Formula; Space group; Case; Functional; Result
orthorhombic BaH2; -; -; PBEsol; "Voigt–Reuss–Hill shear modulus 16.77 GPa; Hill-averaged Young's modulus 42.83 GPa; Poisson's ratio from the Hill-averaged bulk and shear moduli 0.277; v_L (polycrystal) 3.511 km/s; polycrystalline transverse sound velocity 1.951 km/s"
Zn2Au8ScHf; P-1; pressurized to 1.5 GPa; PBEsol; lowest Γ-point phonon frequency excluding acoustic modes (imaginary reported as negative) 42.76 cm^-1
In3Pd2; P-3m1; under biaxial strain of -1.6% in the (0001) plane; PBEsol; mean atomic volume 19.2 Å³/atom
MgAuLaSb2; P3m1; -; r2SCAN+SOC; mean atomic volume 30.0 Å³/atom